[DD-PBE0 on HSE06 geometries] wurtzite GaN in P63mc, Cd on Ga's site next to F on N's site, charge 0, spin 1/2, about C1 symmetry, nucleus: N with 4 Ga at 1.93 to 1.95 Å, 1.94 Å from the atom with the most spin, the higher in isotropic coupling's size of 2 such (remark: this charge is never the stable one): ¹⁴N Fermi contact hyperfine constant = 34.1 MHz, ¹⁴N anisotropic hyperfine constant b (A∥ = a + 2b) = 3.37 MHz, CQ(¹⁴N) = -0.19 MHz, N↑ − N↓ in the atom's Voronoi cell = 0.076 electrons
[HSE06 hybrid DFT] cubic BN, C dopant on a B site next to an O dopant on a N site, charge -1, spin 1/2, about Cs symmetry, nucleus: N with 3 B at 1.48 to 1.49 Å, 2.32 Å from the atom with the most spin: ¹⁴N Fermi contact hyperfine constant = 31.9 MHz, ¹⁴N anisotropic hyperfine constant b (A∥ = a + 2b) = 4.60 MHz, CQ(¹⁴N) = -2.62 MHz, asymmetry parameter η = 0.07, N↑ − N↓ in the atom's Voronoi cell = 0.080 electrons, net s-electron spin within the atom's projector augmented-wave sphere = 0.011 electrons